With r2SCAN, we obtain for K3Ta(O2)4 (potassium tetraperoxotantalate) (I-42m) a B_0 of 38 GPa. With HSE06, we obtain for chalcopyrite BeSiP2 a V/N of 16.6 Å³ per atom.